Q: What does DFT-HSE06 give for PbO (space group Im3̄, no. 204)?
A: The energy of formation is -0.99 eV per atom.
Experiment gives PbO (red, P4/nmm) a formation enthalpy of -218.99 kJ/mol (298 K).

Task: estimate the r²SCAN+rVV10 result for Ca₃SrSe₂S₂ (space group I4/mmm, no. 139).
Answer: calculated least direct gap 2.62 eV

Q: What does DFT-r2SCAN give for TaZr₂ScBa₄O₁₂ (space group I4/mmm, no. 139)?
A: The energy of formation is -3.54 eV per atom.

Q: What does DFT-r2SCAN give for Sn₈In₃Ir₉K₃ (space group R32, no. 155)?
A: The bulk modulus is 45 GPa.

Q: What does DFT-HSE06 give for AlNaO₂ (space group Cm, no. 8)?
A: The calculated least direct gap is 4.77 eV.

Task: estimate the DFT-PBEsol result for ReTiB₃ (space group Cmcm, no. 63).
Answer: net moment 0.00 μB per atom

Q: What does DFT-r2SCAN give for Li2MgZr2N4 (space group R-3m)?
A: The energy of formation is -1.44 eV per atom.

Task: estimate the DFT-r2SCAN result for the (11-20) surface of Ni3Al2Si2 (space group R-3m) (no spin).
Answer: work function 4.82 eV